Calculated properties

compound	case	method	remark	result
gas-phase reaction Hf(N(CH3)2)3Cp + C6H5OH → Hf(OC6H5)(N(CH3)2)3 + CpH	second reactant: a molecular model of a phenolic hydroxyl; surface modeled: an oxidised carbon mask, or a resist	r2SCAN-D4//ωB97X-D3(BJ)	not checked against measurements	activation enthalpy at 298 K (from separated reactants, singlet path) 27.7 kJ/mol
dissociation of adsorbed Si2H6 into adsorbed SiH3SiH2 and H on O-precovered Mo(110) (10.7 O atoms per nm²)	slab cell with a surface area of 1.12 nm²	harmonic transition-state theory on RPBE//rev-vdW-DF2	the layer rearranges into a lower form than its reference; the layer rearranges into a higher form than its reference, and a lower one may exist; an adsorbed state may be short-lived; the layer has a lower arrangement that the search missed; the barrier may be too low, as DFT didn't follow the whole path	log10 of the backward rate constant in s⁻¹ (300 °C, per site at unit coverages) 0.9